Calculated properties

α-cristobalite SiO2(101) with 4.9 single silanols per nm², etch step (*O)SiF3 + HCOOH(g) → *OH + SiF3(OCHO)(g) (HCOOH breaking the last Si-O back bond; once the site has reacted with 2 HF), 1.63 nm² cell; r2SCAN+rVV10 (remark: the saddle covers only a later part of the step; the saddle may be that of another motion; charges from the smooth valence density); net Bader charge on the Si atom involved in the reaction at the transition state: 3.27 e; net Bader charge on the H atom involved in the reaction at the transition state: 0.69 e